Be15WS16 in I-43m / r²SCAN / average volume per atom 15 Å3/atom
rhombohedral Rb2Au17 in R-3m / r²SCAN / enthalpy of formation -0.1 eV per atom